First-principles data

| Compound | Case | Method | Remark | Result |
|---|---|---|---|---|
| wurtzite AlN alloyed with Li and Ti at 2.08% and 4.17% of the cation sites, respectively | stress-free, one quasi-random Al45Ti2LiN48 cell, single domain | r²SCAN+rVV10 | - | clamped-ion term e33^(0) -0.46 C m⁻²; relaxed-ion minus clamped-ion piezoelectric constant e33 2.09 C m⁻²; clamped-ion elastic constant C33 456 GPa |
| SiBr4 adsorbed on bare Rh(111) | coverage 1.01 per nm², reacted: split into SiBr (on Rh) and 3 × Br (on Rh), 3 Br-Si bonds opened | r²SCAN+rVV10 | this method missed its lab check; other products may be lower | adsorption energy of the reacted state relative to the gas-phase molecule (negative if exothermic) -5.34 eV |
| monoclinic ZrO2(-111), hydroxylated (4.5 bridging OH per nm²) | reaction Hf(MeCp)2Me(OMe) → Hf(MeCp)2(OMe)* + Me* (Hf(MeCp)2Me(OMe) = methoxo(methyl)bis(methylcyclopentadienyl)hafnium), 1.33 nm² cell | r²SCAN+rVV10 | - | length of the new Hf-O bond in the product 2.03 Å; length of the new C-Zr bond in the product 2.37 Å |
| an adatom of Y on free-standing monolayer 1T-SnS2 | - | dielectric-dependent range-separated hybrid r²SCAN | such values missed their lab check | (2+/1+) CTL above the VBM 0.76 eV; (2+/1+) CTL below the CBM 2.83 eV; ε(+2/+1) − E_vac -7.27 eV |
| p-OSG (SiCOH) with 2 CH3 per 3 Si (cell composition Si27C18O45H54) | reaction Si-CH3 + HF → Si-F + CH4 of one molecule with one Si-CH3 bond, at one 1.84 Å bond picked as typical, with the attacked Si bonded to 3 O and 1 C, and the leaving C to 3 H and 1 Si at angles of 111°, 111° and 111° to the bond | rev-vdW-DF2 on r²SCAN+rVV10 geometries | not checked against measurements; the glass is a bond-switching model | pre-reactive complex energy relative to the separated reactants (free molecule and empty glass) -0.18 eV |
| otherwise H-terminated Si(110) | reaction C2H2(g) → C2H2* (addition to dangling bonds; one C atom bonds to each site) at two top atoms that surface each other across a trough (bare Ge and bare Ge), 1.25 nm² cell | transition-state theory on HSE06-D3(BJ)//r²SCAN+rVV10 | r2SCAN+rVV10 missed its lab check on barriers; a lower path may exist | log10 of the reaction rate per free site in s⁻¹ from the gas at 1 Torr and 400 °C 4.6; log10 of the reaction rate per free site in s⁻¹ from the gas at 1 Torr and 600 °C 4.5; log10 of the reaction rate per free site in s⁻¹ from the gas at 1 Torr and 800 °C 4.6; log10 of the reaction rate per free site in s⁻¹ from the gas at 1 Torr and 1000 °C 4.6; log10 of the rate coefficient in s⁻¹ for crossing the barrier out of the adsorbed state at 400 °C 11.2 |
| the aqueous equilibrium [TeO(OH)2(H2O)] + HF ⇌ [TeF(OH)3(H2O)] | - | DLPNO-CCSD(T)/CBS//B3LYP-D4 plus ωB97M-V/SMD solvation with no outer waters | not checked against measurements, and ωB97M-V/SMD's mean absolute error on binding constants is 8.1 log units | log10 equilibrium constant (25 °C) 3.5 |
| the aqueous equilibrium [Ni(C2H4NO2)(H2O)4]⁺ + C2H4NO2⁻ ⇌ [Ni(C2H4NO2)2(H2O)2] + 2 H2O | ligand, in any protonation state: glycinate | LC-ωPBE-D3(BJ)/SMD//B3LYP-D4 with no outer waters | the same calculation in ωB97M-V/SMD missed its lab check; the method's mean absolute error on like measurements is 8.8 log units | log10 of the association constant at 25 °C 12.0 |
| 2H-WS2 (P63/mmc) substitutionally doped with niobium to 5.7×10²⁰ cm⁻³ (3.12% of the tungsten sites) | bulk layered crystal, periodic array of neutral dopants, at the undoped r2SCAN+rVV10 lattice, no spin-orbit coupling | HSE06 on r²SCAN+rVV10 geometries | not checked against measurements | E_V − E_F 0.362 eV; Fermi level position below the conduction band minimum 1.850 eV |
| β-Si3N4(0001) slab capped with 6.0 NH2/nm² and 6.0 NH/nm² | etch step (*N)SiF3 + H2(g) → *NH + SiHF3(g) (H2 breaking the last Si-N back bond; once the site has reacted with 2 HF; the site also has a dative bond), 1.50 nm² cell | HSE06-D3(BJ)//r²SCAN+rVV10 with a CCSD(T) cluster correction | r2SCAN+rVV10 missed its lab check on barriers; the reference surface relaxed to a lower form | activation barrier relative to the adsorbed reactants 2.10 eV; TS energy relative to isolated reactants 2.02 eV; backward barrier from the surface-bound products 1.85 eV |
| Cu adatom on Cu(110), 3% biaxial compression | - | RPBE | not checked against measurements | adatom migration barrier for hopping in the most favorable direction 0.207 eV; activation energy for adatom hopping in the second easiest direction 0.933 eV |
| amorphous multicomponent oxide with In, Ga and Zn cations in a mole ratio of 1:1:2 | O atom (bonded to 1 Ga and 3 Zn; 2.77 Å from the defect) at interstitial H (charge +1; as a hydroxyl; nearest metals Ga at 2.4 Å, Zn at 2.5 Å, Zn at 2.6 Å, Zn at 2.8 Å and Ga at 2.9 Å) | DFT-r2SCAN | such values missed their lab check; a learned potential made the glass | ¹⁷O quadrupolar coupling constant C_Q -3.15 MHz; asymmetry η_Q of the quadrupole coupling tensor 0.85 |
| CH2CH2CH2CH2CH2 ring adsorbed on Ir(211) | - | rev-vdW-DF2 | - | maximum C-C bond length within the adsorbate 1.55 Å; adsorbate C–H bond length 1.15 Å |
| the reaction CH2NH2* → CH2NH* + H* on Si-terminated TaSi2(10-12) | - | harmonic transition-state theory on RPBE//rev-vdW-DF2 | the surface itself rearranges | log10 k_b (s⁻¹ per site, unit coverages) at 300 °C 2.9 |
| the reaction AlHCl* → AlH* + Cl* on Al-terminated RuAl(100) | - | harmonic transition-state theory on RPBE//rev-vdW-DF2 | - | log10 of the forward rate constant in s⁻¹ at 200 °C 7.7; log10 of the forward rate constant in s⁻¹ at 300 °C 8.6; log10 of the forward rate constant in s⁻¹ at 400 °C 9.2; log10 k_b (s⁻¹ per site, unit coverages) at 300 °C 8.3 |
| hydrogen-covered germanium (111) surface | reaction GeH3(g) + H* → GeH4(g) (abstraction by a radical) at a surface Ge atom, 1.25 nm² cell | RPBE//r²SCAN+rVV10 | not checked against measurements | pre-reaction adsorption energy, negative when bound 0.11 eV; E(separated products) − E(separated reactants) -0.66 eV; reaction energy excluding product desorption (separated reactants to adsorbed products) -0.57 eV; desorption energy of the gaseous product -0.09 eV |
| m-HfO2(010) between two Mo(110) contacts (5.6 extra O/nm²) | model's 2 Mo atoms bonded to ten Mo and two O in the electrode in a stack | PBEsol on r²SCAN geometries | atoms' shifts narrowly missed their lab check; one small model of the interface | mean Mo 3d binding energy minus its electrode-interior mean in the initial-state picture 0.22 eV; minimum initial-state contribution to the Mo 3d binding-energy shift, measured from the mean line inside the electrode 0.20 eV; maximum Mo 3d initial-state CLS with respect to the average line position in the electrode interior 0.24 eV |
| SiC (polytype 4H, P63mc) with 7.6×10²⁰ cm⁻³ of Al impurities at 1.56% occupancy of the Si sublattice | periodic array of neutral dopants, site beside 4 C (hexagonal), at the undoped r2SCAN lattice, site symmetry 3m, no spin-orbit coupling | HSE06 on r²SCAN geometries | not checked against measurements | theoretical band gap E_g of the undoped host 3.136 eV |
| P42/nmc-phase ZrO2 whose cation sites are 12.5% Lu and whose O sites are 3.12% vacant, the vacancies compensating the dopant | stress-free, one quasi-random Zr28Lu4O62 cell | DFT-PBEsol | the same calculation in r2SCAN+rVV10 missed its lab check | tr(ε^S)/3 (static, relative) 36.4; smallest eigenvalue of the static ε_r tensor at zero strain change 26.1; ε_2^S (static, ε_1^S ≤ ε_2^S ≤ ε_3^S, principal values) 41.0; highest principal static k value at fixed strain 42.1 |
| the gas-phase dissociative ionization e⁻ + Ir(acac)(C4H6) → Ir(acac) + 1,3-C4H6⁺ + 2 e⁻ | acac: acetylacetonato, ligand: butadiene | PBE0-D3(BJ)//ωB97X-D3(BJ) | not checked against measurements | thermodynamic energy threshold E_thr at 0 K 12.92 eV |
| Nb-doped Janus 2H-MoSSe monolayer, Nb on the Mo sublattice, free-standing | - | r²SCAN+rVV10 | not checked against measurements | ΔH_f of the neutral defect from bcc Nb and bcc Mo -0.46 eV |
| gas-phase dissociative ionization e⁻ + P(OMe) → P⁺ + OCH3 + 2 e⁻ | - | CCSD(T)//ωB97X-D3(BJ) | not checked against measurements | thermodynamic energy threshold E_thr at 0 K 13.68 eV |
| free-standing wurtzite (P6_3mc) AlN(10-10) slab with 6 cation layers | 2×1 cell, with 2 HF taken up on each face per 31 Å² cell | r²SCAN+rVV10 | not checked against measurements | mean cation q_Bader (cation layer 1 from the surface, two-face average) 2.43 e; mean cation q_Bader (cation layer 2 from the surface, two-face average) 2.42 e; mean cation q_Bader (cation layer 3 from the surface, two-face average) 2.42 e |
| amorphous multicomponent oxide with In, Ga and Zn cations in a mole ratio of 2:1:3 | In atom (bonded to 6 O at 2.12 to 2.51 Å), defect-free, quenched sample 2 | r²SCAN with semicore states | such values missed their lab check, which had only other elements; a learned potential made the glass | nuclear quadrupole interaction constant C_Q(¹¹⁵In) 243 MHz |